First-principles data

PBE gives SnS2 [I-42d] (no spin) a density of 3.27 g/cm3 and an atomization energy per atom of 3.41 eV/atom. As measured, SnS2 (P-3m1) has a density of 4.49 g/cm³ and a cohesive energy of 3.49 eV per atom (heats of formation).